Q: What does rev-vdW-DF2 give for AlHCl2(ads) on RuAl(110) with Al/Ru termination (remark: some starts fell apart, so it may be short-lived)?
A: The d(Al_ads–Ru_surf), shortest is 2.42 Å, the shortest aluminum-aluminum bond from adsorbate to surface is 2.76 Å, the d(Cl_ads–Ru_surf), shortest is 2.60 Å, the d(H_ads–Ru_surf), shortest is 1.69 Å, the r_max(Al–Cl), adsorbate-internal bonds is 2.22 Å and the d(Al–H) in the adsorbate is 1.91 Å.